First-principles data

Q: What does OFR2 give for B1 CaTe?
A: The lattice constant a is 6.307 Å.
In experiments on it, a = 6.356 Å (NaCl type, 298 K).

Q: What does PBEsol give for trigonal barium magnesium tantalum oxide (Ba<sub>3</sub>MgTa<sub>2</sub>O<sub>9</sub>) (P-3m1)?
A: The formation energy is -3.11 eV/atom.